Computed values

Within ωB97M-V/SMD//B3LYP-D4, the aqueous reaction Si(NH$_2$)$_2$F-NHSiH$_3$ + OH⁻ (Si–N scission, SiN_x cluster model) (3 added explicit waters, c(etchant) = 1 mol/L, along the associative path) (remark: this method missed its lab check) is found to have a Gibbs energy of the reactant complex relative to the separated reactants (25 °C) of 30.7 kJ/mol, a Gibbs energy of the first transition state relative to the separated reactants (Si-O forms, 25 °C) of 51.5 kJ/mol, a Gibbs energy of the first intermediate relative to the separated reactants (adduct, 25 °C) of -5.4 kJ/mol, a Gibbs energy of the second transition state relative to the separated reactants (H transfer, 25 °C) of 31.1 kJ/mol, a Gibbs energy of the second intermediate relative to the separated reactants (adduct, 25 °C) of 25.2 kJ/mol and a Gibbs energy of the third transition state relative to the separated reactants (Si-N breaks and H transfer, 25 °C) of 25.6 kJ/mol.
Within r²SCAN+rVV10, an inhibitor layer of FC6H4NH2 (bound by FC6H4NH2 → C6H5NF* + ½ H2) on clean W(110) surface (simulation cell cross-section 1.48 nm²) (remark: this method missed its lab check on layers' densities and losses) is found to have a saturation coverage (until sites run out or further molecules gain over 2.0 eV less than the first) of 2.7 molecules per nm².
Within harmonic transition-state theory on r²SCAN+rVV10//rev-vdW-DF2, Si$_3$H$_8$* → SiH$_3$SiHSiH$_3$* + H* on Si-terminated TiSi(210) (b < c < a) (remark: the same calculation in rev-vdW-DF2 missed its lab check on barriers; it probably has a faster way to split) is found to have a log10 of the backward rate constant in s⁻¹ (300 °C, per site at unit coverages) of 6.9 and a log10 of the reaction probability per collision from the gas (300 °C) of 0.0.
an m-HfO$_2$ (001) slab in vacuum (P21/c, 6 cation layers) (under +3% biaxial strain, clean surfaces) was studied in r²SCAN+rVV10 (remark: not checked against measurements), where its mean cation Bader charge in cation layer 1 (counted from the surface, mean of both faces) equals 2.59 e, its mean cation Bader charge in cation layer 2 (counted from the surface, mean of both faces) equals 2.64 e and its mean cation Bader charge in cation layer 3 (counted from the surface, mean of both faces) equals 2.65 e.
SiClOC(CH$_3$)(CHC(CH$_3$)(O))* on Si-terminated IrSi(011) (b < a < c setting) was studied in optB88-vdW//rev-vdW-DF2 (remark: the same calculation in rev-vdW-DF2 missed its lab check), where its formation energy (against CH4(g), H2O(g), SiH4(g), HCl(g) and H2(g)) equals 0.69 eV.
Within rev-vdW-DF2//r²SCAN+rVV10, 1,3-diisopropylimidazol-2-ylidene adsorbed on a-Si$_3$N$_4$ with 4.3 NH$_2$/nm² and 4.3 NH/nm² (simulation cell cross-section 2.33 nm²) (remark: not checked against measurements; one patch of a glass that a learned potential made; the slab has a lower form) is found to have a molecular adsorption energy (negative if bound) of -1.04 eV.
Within r²SCAN, a substitutional F impurity (F$_\text{Cu}$) in copper (Fm-3m) (supercell, N$_{sites}$ = 108) (remark: not checked against measurements) is found to have a site preference energy (by which it's more stable than interstitial F, with any replaced atom going to the bulk) of 0.93 eV.
OH on clean CoSi$_2$(111) with a Si-Co-Si trilayer termination (0.91 intact molecules per nm²) was studied in rev-vdW-DF2, where its shortest bond from adsorbate O to surface Si equals 1.73 Å.
HfCl4 adsorbed on a full inhibitor layer of (3-aminopropyl)triethoxysilane (bound by APTES + H* → SiC7H18NO2* + C2H6O; 1.4 per nm²), less one molecule per cell, on amorphous SiO$_2$ film surface with an areal OH density of 4.1/nm² (simulation cell cross-section 1.45 nm²) was studied in rev-vdW-DF2//r²SCAN+rVV10 (remark: not checked against measurements; one patch of a glass that a learned potential made; the slab has a lower form), where its molecular adsorption energy (negative if bound) equals -1.48 eV.
Within ωB97X-D3(BJ), gaseous Te(SiH3)2⁻ (doublet, anion of: bis(silyl)tellurium) is found to have a zero-point energy of 1.289 eV.
the aqueous cleavage of the Si-N bond of Si(NH2)2F-NHSiH3 (a cluster model of silicon nitride) by H2O2 (keeping its O-O bond) (3 further explicit waters, etchant at 1 mol/L, associative path) was studied in LC-ωPBE-D3(BJ)/SMD//B3LYP-D4 (remark: this method missed its lab check), where its Gibbs energy of the fifth transition state relative to the separated reactants (Si-O forms, 25 °C) equals 27.2 kJ/mol, its Gibbs energy of the fifth intermediate relative to the separated reactants (adduct, 25 °C) equals -33.2 kJ/mol, its Gibbs energy of the sixth intermediate relative to the separated reactants (adduct, 25 °C) equals -12.6 kJ/mol, its Gibbs energy of the seventh transition state relative to the separated reactants (H transfer, 25 °C) equals 2.9 kJ/mol, its Gibbs energy of the seventh intermediate relative to the separated reactants (adduct, 25 °C) equals -8.7 kJ/mol and its Gibbs energy of the eighth transition state relative to the separated reactants (Si-N breaks, 25 °C) equals 10.2 kJ/mol.
An O atom (bonded to 1 Ga and 2 Zn; 3.43 Å from the defect) at an O vacancy holding one H (charge -1; as H on metal; the missing O was bonded to 2 In and 2 Zn; nearest metals In at 1.7 Å, Zn at 1.9 Å, Zn at 2.0 Å, Zn at 2.6 Å and Zn at 3.3 Å) in amorphous multicomponent oxide with In, Ga and Zn cations in a mole ratio of 1:1:2 was studied in r²SCAN (remark: not checked against measurements; a learned potential made the glass; it may ionize in a larger cell; metals trap two of the electrons, and in HSE06 such forms are almost never as stable as charge +1; includes a lasting rearrangement of the glass; without the cell's charged background, about 0.2 eV higher per unit of positive charge; with the core hole its sign may differ), where its initial-state O 1s binding-energy shift (relative to its element's mean in the defect-free film) equals -0.73 eV and its initial-state O 1s binding-energy shift (relative to the same atom without the defect) equals -0.33 eV.
Within transition-state theory on rev-vdW-DF2//r²SCAN+rVV10, the reaction [C2H3O2]* + Mo(cht)(CO)3 → [C2H3O2]Mo(cht)(CO)2* + CO (Mo(cht)(CO)3 = tricarbonyl(cycloheptatriene)molybdenum) at a full inhibitor layer of acetic acid (bound by AcOH + OH* → C2H3O2* + H2O; 5.4 per nm²) on amorphous Al2O3 with 7.2 OH per nm² (1.11 nm² cell, gas at 10 Pa) (remark: not checked against measurements; an unconfirmed saddle; one patch of a glass that a learned potential made; the reference layer relaxed to a lower form; the slab has a lower form; with estimated vibrations) is found to have a Arrhenius activation energy of the reaction from the adsorbed state (250 °C) of 1.63 eV, a log10 of the rate constant of the reaction from the adsorbed state in s⁻¹ (250 °C) of -2.4, a log10 of the reverse rate constant in s⁻¹ (250 °C) of 8.5 and a log10 of the reaction probability per collision (250 °C) of -15.7.
NH2 on S's site in free-standing monolayer 2H-MoS2 was studied in HSE (remark: a charge is only barely stable), where its most stable charge with Fermi level in mid gap equals 0.00 e, its highest stable charge equals 1 e and its lowest stable charge equals -1 e.
An isolated [111] nanowire with a diameter of 0.85 nm, made of nickel monoaluminide (Pm-3m) (longitudinal transport at 300 K, one 24-atom Al$_{12}$Ni$_{12}$ unit per period) was studied in r²SCAN (remark: not checked against measurements), where its ballistic conductance (Fermi level shifted by -0.2 eV) equals 6.12 G₀, its ballistic conductance (Fermi level shifted by -0.1 eV) equals 6.89 G₀, its ballistic conductance (Fermi level shifted by +0.1 eV) equals 7.65 G₀ and its ballistic conductance (Fermi level shifted by +0.2 eV) equals 9.05 G₀.
Within LAK on r²SCAN geometries, an O atom (bonded to 3 In; 2.81 Å from the defect) at interstitial H (charge -1; as H on metal; nearest metals In at 1.8 Å, In at 1.9 Å, In at 3.2 Å, In at 3.3 Å and In at 3.4 Å) in In$_2$O$_3$ in the amorphous phase (remark: such values missed their lab check; a learned potential made the glass; usually not the lowest form at this charge; includes a lasting rearrangement of the glass) is found to have a quadrupole coupling C_Q of ¹⁷O of 4.05 MHz.
The etch step *MoO + *F → MoOF(g) (the Mo is an adatom, and takes F from the terrace) on Mo(110) + 3.6 F nm⁻² (terrace) (1.12 nm^2 surface supercell) was studied in rev-vdW-DF2//r²SCAN+rVV10 (remark: not checked against measurements; the open-shell product is less sure), where its reaction energy (to the separated products) equals 5.14 eV, its desorption energy of the gaseous product equals 5.42 eV and its desorption energy of the gaseous product (from its lowest adsorbed form found) equals 5.73 eV.
Ni on Mg's site in MgO (Fm-3m) was studied in DD-RSH-CAM, where its distance from the Ni atom to its nearest neighbour, O (charge -1) equals 2.17 Å and its displacement of the Ni atom from the lattice site (charge -1) equals 0.00 Å.
Within r²SCAN, As substituting for Si at the (110) antiphase boundary in silicon carbide (F-43m) (after shear displacement parallel to the boundary plane, starting from the ideal structure, defect charge q = +1) is found to have a distance from As to its nearest atom (on the site nearest the fault plane) of 1.916 Å and a distance from As to its nearest atom (far from the fault) of 1.929 Å.
Within r²SCAN, In on Sr's site in Aurivillius-phase SrBi2Ta2O9 (Cmc21) is found to have a distance from the In atom to its nearest neighbour, O (charge +1) of 2.20 Å, a displacement of the In atom from the lattice site (charge +1) of 0.22 Å, a distance from the In atom to its nearest neighbour, O (charge 0) of 2.45 Å and a displacement of the In atom from the lattice site (charge 0) of 0.16 Å.
The reaction Cl(g) → Cl(surface) on initially bare InP(110), after adsorbing 4.1 Cl per nm² (1.47 nm² cell) was studied in r²SCAN+rVV10 (remark: this method missed its lab check on metals; a rebuilt layer, which a real surface needn't reach), where its mean reaction energy (from zero up to this coverage) equals -3.34 eV.
Within HSE06 on r²SCAN+rVV10 geometries, polar o-ZrO$_2$ with 6.25% of the cations replaced by Al and 1.56% of the O sites left vacant as compensation (0% biaxially strained (001) film, disorder represented by a single Zr$_{30}$Al$_2$O$_{63}$ SQS, concerted polarization flip along the tetragonal pathway) (remark: not checked against measurements; the reversed state isn't stable) is found to have a barrier to reach the tetragonal phase of 11.8 meV per formula unit.
A Zn atom (bonded to 4 O; 3.83 Å from the defect) at an O vacancy (charge +2; the missing O was bonded to 3 In and 1 Zn; nearest metals In at 2.3 Å, In at 2.3 Å, Zn at 2.6 Å, In at 2.6 Å and In at 3.7 Å) in amorphous multicomponent oxide with In, Ga and Zn cations in a mole ratio of 5:1:3 was studied in r²SCAN (remark: such values missed their lab check; a learned potential made the glass; the sign means little, as η is near 1), where its quadrupole coupling C_Q of ⁶⁷Zn equals 18.1 MHz and its field-gradient asymmetry η equals 0.94.
Within HSE06 on r²SCAN+rVV10 geometries, an m-ZrO$_2$ (100) slab in vacuum (P21/c, 6 cation layers) (substitutional NH on O sites, 2 per side per 28 Å² cell) (remark: not checked against measurements; sensitive to the arrangement of H; the k-mesh can miss a band edge) is found to have an ionisation energy (mean of both faces) of 6.37 eV, an electron affinity (mean of both faces) of 1.59 eV and a computed band gap (counting any surface states) of 4.78 eV.
gaseous Rh(C15H23Si2)(cod) (C15H23Si2 has SMILES C[Si](C)(C)c1cc([Si](C)(C)C)[c-]2ccccc12) (from the crystal with space group P21/c, 4 formula units per primitive cell, hypothetical packing copied from the Co analogue) was studied in rev-vdW-DF2, where its dipole moment equals 0.80 D and its mean Rh-C bond length equals 2.221 Å.
Within HSE06 (relaxed in HSE06), amorphous InGaZnO$_4$ containing an O_i defect (at a site where it rests at charge 0 as a peroxide ion, with O bonded to Zn at 1.97 Å, Zn at 2.02 Å, In at 2.52 Å, and O bonded to Ga at 1.92 Å, In at 2.23 Å) (remark: a learned potential made the glass; not checked against measurements, and a related check on crystals missed; one site in one model; a lower form of another sort isn't counted) is found to have an effective correlation energy U of -0.99 eV.
an unsupported (001) thin film of brookite-phase TiO$_2$ with 6 cation layers (planes indexed using lattice constants 9.2, 5.4, 5.1 Å, after adsorption of 5 HF on each face of the 50 Å² cell) was studied in r²SCAN+rVV10 (remark: not checked against measurements), where its surface energy (mean of both faces, relative to the crystal and free HF at 0 K) equals -1.10 J/m² and its energy change from the bare film (per HF taken up, negative if favorable) equals -1.562 eV.
SiH$_2$Cl$_2$/HfSi(210) (Si termination, lattice parameters b < c < a) was studied in rev-vdW-DF2 (remark: this method missed its lab check on binding energies), where its harmonic free energy of adsorption at 10 Pa (200 °C) equals -0.48 eV, its harmonic free energy of adsorption at 10 Pa (300 °C) equals -0.23 eV and its harmonic free energy of adsorption at 10 Pa (400 °C) equals 0.03 eV.
Within ωB97X-D3(BJ), gaseous HfCp(OMe)⁻ (doublet, anion of: (cyclopentadienyl)(methoxo)hafnium) is found to have a shortest Hf-C distance (center to ligand) of 2.486 Å, a longest Hf-C distance (center to ligand) of 2.621 Å, a Hf-O distance of 1.944 Å and a Cp-Hf-O angle of 177 degrees.
Interstitial P (P$_\text{i}$) in cubic zinc selenide was studied in G₀W₀@r²SCAN + r²SCAN relaxation energies (remark: a lower state may be missing; a charge may not be stable; an unsure finite-size correction; the host's gap may be too narrow; not converged with the cell's size; not checked against measurements), where its transition level above valence band (+3/+2) equals 0.39 eV.
The vacancy-Mo pair (V$_\text{Se}$–Mo$_\text{W}$) in 2H-tungsten diselenide (2H polytype, at the measured lattice, charge 0, atom: Se with 1 Mo at 2.49 Å and 2 W at 2.49 Å, 2.5 Å from the defect) was studied in r²SCAN, where its Bader charge of Se (ground state) equals -0.52 e and its change in the Bader charge of Se (from the perfect crystal) equals 0.02 e.
Within r²SCAN + defect scattering theory, substitutional Cl on the Si site (Cl$_\text{Si}$) in pentamolybdenum trisilicide (I4/mcm) (the 8h Si site) (remark: not checked against measurements) is found to have a residual resistivity in the dilute limit (averaged over directions) of 26.5 μΩ cm per at.%, a residual resistivity in the dilute limit (along a) of 24.4 μΩ cm per at.% and a residual resistivity in the dilute limit (along c) of 30.5 μΩ cm per at.%.